First-principles data

formula & space group & case & theory & remark & orientationally averaged specific residual resistivity (dilute limit) [μΩ cm per at.%] \\
\hline
NiSi & Pnma & Ti substituting for Ni (Ti$_{\mathrm{Ni}}$) & RPBE + defect scattering theory & not checked against measurements & 43.0 \\
ZrSi & Cmcm & C substituting for Si (C$_{\mathrm{Si}}$) & RPBE + defect scattering theory & not checked against measurements & 7.20 \\